First-principles data

At the rev-vdW-DF2 level, the reaction Rh(C2H4)2(Cp)* → Rh(C2H4)2* + (Cp)* on Rh(111) precovered with 3.8 NH per nm² (1.57 nm² cell) (remark: this method missed its lab check on clean surfaces' barriers; any barrier to entering the layer is left out; only an estimate, as no saddle converged) shows a transition-state energy relative to the gas-phase reactant of 0.06 eV.

At the r2SCAN+rVV10//rev-vdW-DF2 level, the loss of one H atom from adsorbed Ir(CH2CHCH2)3 to the Ir(111) surface, leaving Ir(CH2CHCH2)2(CH2CCH2)* and H*, at an oxygen precoverage of 5.0 atoms per nm² (slab cell with a surface area of 1.61 nm²) (remark: the same calculation in rev-vdW-DF2 missed its lab check on clean surfaces' barriers; any barrier to entering the layer is left out) shows a transition-state energy relative to the gas-phase reactant of -1.35 eV.

According to optB88-vdW//rev-vdW-DF2, the reaction Ru(hfac)2(CO)2* → Ru(hfac)2(CO)* + CO* on Ru(0001) precovered with 12.6 Si per nm² (1.59 nm² cell, hfac: hexafluoroacetylacetonate) (remark: the same calculation in rev-vdW-DF2 missed its lab check on clean surfaces' barriers; the layer has a lower arrangement that the search missed; the surface itself rearranges; the search may have missed a lower arrangement of the layer) has a transition-state energy relative to the gas-phase reactant of -0.46 eV.

At the optB88-vdW//rev-vdW-DF2 level, H2O2(ad) → OOH(ad) + H(ad) on EtCp/Mo(110) (EtCp precoverage 2.3 × 10¹⁴ cm⁻²) (slab cell with a surface area of 1.75 nm²) (remark: the same calculation in rev-vdW-DF2 missed its lab check on clean surfaces' barriers; any barrier to entering the layer is left out; only an estimate, as no saddle converged; the top lies below the separated reactants or products) shows a transition-state energy relative to the gas-phase reactant of -0.59 eV.